Computed values

When Ga<sub>4</sub>AsPSb<sub>2</sub> [P-4m2] (superlattice with a 2 + 2 repeat) is calculated with DFT (PBE), the formation energy is -0.22 eV per atom.
We ran rSCAN on ordered PtSe0.5S0.5Te [P3m1] (periodic 1/1 multilayer) (remark: doubtful: it includes the strain energy of another functional's geometry) and found that its formation energy is -0.37 eV per atom.
We ran MS2 on Cu2ZnSnSe2S2 [C2] (1 + 1 superlattice) (remark: doubtful: it includes the strain energy of another functional's geometry) and found that its formation energy is -0.38 eV per atom.
When MgCd<sub>3</sub>Se<sub>2</sub>S<sub>2</sub> [P-42m] (superlattice with a 2 + 2 repeat) is calculated with MACE-MPA-0 (machine-learned potential), the formation energy is -0.81 eV per atom.
When NaLaSn<sub>2</sub>O<sub>6</sub> [P4/mmm] is calculated with SevenNet-l3i5 (machine-learned potential), the formation energy is -2.08 eV per atom.
When HfWN2 [P-3m1] is calculated with SevenNet-0 (machine-learned potential), the formation energy is -0.87 eV per atom.
When NbN (phase not stated) is measured, the formation enthalpy is -59 kcal/mol (298 K). When NbN [I4<sub>1</sub>md] is calculated with DFT (PBE), the formation energy is -1.15 eV per atom.
We ran r2SCAN meta-GGA on Cd<sub>2</sub>Sn<sub>2</sub>SSe<sub>2</sub>Te [Pmm2] (superlattice with a 2 + 2 repeat) and found that its formation energy is -0.45 eV per atom.
When Ti<sub>4</sub>Ag<sub>2</sub>LiCu [P4mm] (superlattice with a 1 + 1 repeat) is calculated with r²SCAN+D3(BJ), the formation energy is -0.03 eV per atom.
When HgGeO3 [R-3c] is calculated with r2SCAN meta-GGA (remark: doubtful: it includes the strain energy of another functional's geometry), the formation energy is -1.12 eV per atom.
We ran DFT (PBE) on TaNbN<sub>2</sub> [Pmm2] (superlattice with a 2 + 2 repeat) and found that its formation energy is -1.14 eV per atom.
When HfMoV2O8 [C222] (2 + 2 superlattice) is calculated with DFT (PBEsol), the formation energy is -2.54 eV per atom.